amorphous 2:1:1 indium-gallium-zinc oxide, In atom (bonded to 6 O at 2.10 to 2.44 Å), quenched structure 4, no defects by r²SCAN (remark: such values missed their lab check, which had only other elements; a learned potential made the glass) -> QCC C_Q for In-115 -178 MHz, quadrupole asymmetry parameter η 0.88
single gas-phase pair of neutral Fe and Sr atoms, lowest electronic state found, relative to the separated-atom limit by scalar-relativistic MP2 (remark: not checked against measurements) -> E_int at R = 0.35 Å 4455.3 eV, E_int at R = 0.4 Å 3071.3 eV, E_int at R = 0.45 Å 2203.7 eV, E_int at R = 0.5 Å 1614.2 eV, E_int at R = 0.8 Å 298.4 eV, E_int at R = 0.9 Å 171.9 eV
gas-phase dissociative electron attachment e⁻ + BMe2(NSi2H6) → BMe(NSi2H6)⁻ (rearranged) + CH3 by r²SCAN-D4//ωB97X-D3(BJ) (remark: not checked against measurements) -> thermodynamic threshold (T = 0 K) 1.95 eV
an O vacancy in amorphous Ga-Zn oxide (Ga:Zn = 2:1), mean over samples, Fermi level at the conduction band minimum, against ½O2 by HSE06 (remark: a learned potential made the glass; not checked against measurements) -> E_f at the most stable site (q = +2) 3.37 eV, E_f at the most stable site (q = 0) 2.78 eV